Simulation summary

Formula	Symmetry	Case	Functional	Theoretical minimum direct band gap [eV]
BaSrHf2O6 (barium strontium hafnium oxide)	P4/mmm	+2% [001] uniaxial strain	HSE06@PBE	5.646